Calculations on Cu1 O2 Sn1 (space group P4mm) (uniaxial [100] strain of -3%) with PBE+D3(BJ) yield a density of states N(E) averaged over approximately EF ± 0.2 eV of 0.408 states/eV per atom, a mean Fermi velocity ⟨vF⟩ of 3.513 10⁵ m/s and a σ (uniaxial, tension positive) of -4.057 GPa.
Calculations on Au1 In2 Sn2 (space group C2/c) (uniaxial [001] strain of +3.6%) with r²SCAN yield a density of states N(E) averaged over approximately EF ± 0.2 eV of 0.418 states/eV per atom and a σ (uniaxial, tension positive) of 1.707 GPa.
With WC, we obtain for Fe1 Mn1 Pd6 (space group P4/mmm) (in the MnFeNi6 lattice) a density of states N(E) averaged over approximately EF ± 0.2 eV of 0.764 states/eV per atom, an electron spin polarization in an energy window around EF of -1.39 % and a highest spin moment of any atom of 3.177 μB.
Calculations on Ga1 Ni3 Zn2 (space group P4/mmm) with GGA-PBE yield a density of states N(E) averaged over approximately EF ± 0.2 eV of 0.519 states/eV per atom.
With GGA-PBE, we obtain for Sr2PbSnO6 (space group P4/mmm) (remark: doubtful) a density of states N(E) averaged over approximately EF ± 0.2 eV of 0.027 states/eV per atom.
With LDA, we obtain for a 2D sheet of S2 Ta1 Te2 Ti1 a density of states N(E) averaged over approximately EF ± 0.2 eV of 0.600 states/eV per atom.
With LDA, we obtain for Ta1 W7 (space group P2/m) (uniaxial ε_[001] = -2.25%, ε⊥ = 0) a density of states N(E) averaged over approximately EF ± 0.2 eV of 0.406 states/eV per atom.
With RPBE, we obtain for Cd3 Ga2 Pt3 (space group Pmm2) a density of states N(E) averaged over approximately EF ± 0.2 eV of 0.317 states/eV per atom.
Calculations on C1 N1 Nb1 Zr1 (space group P4/mmm) (-0.5% biaxial strain parallel to (001)) with GGA-PBEsol yield a density of states N(E) averaged over approximately EF ± 0.2 eV of 0.352 states/eV per atom, a mean Fermi velocity ⟨vF⟩ of 7.975 10⁵ m/s, a ΔE vs. the undeformed cell of 1.307 meV/atom and a ⟨σ∥⟩ (tension positive) of -3.566 GPa.
Calculations on Ag2 Al1 Cu1 (space group P3m1) (uniaxial [11-20] strain of -0.8%) with GGA-PBEsol yield a density of states N(E) averaged over approximately EF ± 0.2 eV of 0.202 states/eV per atom, a ΔE vs. the undeformed cell of 0.474 meV/atom and a σ (uniaxial, tension positive) of -1.131 GPa.
With WC, we obtain for MnFe (space group P4/mmm) (+1.6% uniaxial strain along [001]) (remark: doubtful) a density of states N(E) averaged over approximately EF ± 0.2 eV of 1.460 states/eV per atom and a mean Fermi velocity ⟨vF⟩ of 3.296 10⁵ m/s.
With GGA-PBEsol, we obtain for hcp Ag (space group P63/mmc) (+1.5% biaxial strain in the (11-20) plane) a density of states N(E) averaged over approximately EF ± 0.2 eV of 0.290 states/eV per atom, a mean Fermi velocity ⟨vF⟩ of 12.98 10⁵ m/s and a ⟨σ∥⟩ (tension positive) of 2.131 GPa.